We ran r2SCAN on HSE06 geometries on Zn on Hf's site in HfZrO4 (space group Pc) (polar orthorhombic phase, Hf and Zr in alternate (001) planes, charge -1, spin 1/2, about C1 symmetry, nucleus: O with 1 Hf at 2.00 Å, 1 Zr at 2.09 Å and 1 Zn at 2.16 Å, 2.68 Å from the atom with the most spin) (remark: this charge is never the stable one) and found that its Voronoi spin population of the atom is 0.061 electrons.

When La on Hf's site next to W on Hf's site in monoclinic HfO2 (space group P21/c) (charge -1, spin 1, about C1 symmetry, nucleus: Hf with 7 O at 2.04 to 2.24 Å, 3.38 Å from the atom with the most spin) is calculated with r2SCAN on HSE06 geometries, the Voronoi spin population of the atom is 0.008 electrons.

We ran PBEsol on HSE06 geometries on the Hᵢ–Vac_O pair in hexagonal La₂O₃ (charge -3, spin 1, on the O site with 4 La at a mean 2.39 Å, about C3v symmetry, nucleus: La with 7 O at 2.34 to 2.76 Å, 4.02 Å from the atom with the most spin, mean of 6 alike) (remark: not fully relaxed) and found that its Voronoi spin population of the atom is 0.006 electrons.

We ran DD-PBE0 on HSE06 geometries on a vacant C site complexed with substitutional vanadium on the Si site in 4H-CSi (4H polytype, charge 0, spin 1/2, on the hexagonal site of C and the hexagonal site of Si, about Cs symmetry, nucleus: Si with 4 C at 1.87 to 1.89 Å, 5.17 Å from the atom with the most spin, mean of 2 alike) and found that its Voronoi spin population of the atom is -0.007 electrons.